DFT results

- Pt, external pressure of 6 GPa: revPBE density of states within about 0.2 eV of the Fermi level 1.762 states/eV per atom, mean Fermi velocity 4.365 10⁵ m/s
- Sr3P4 (Fdd2), +4.5% uniaxial strain along [001]: HSE06@PBE calculated smallest direct gap 1.749 eV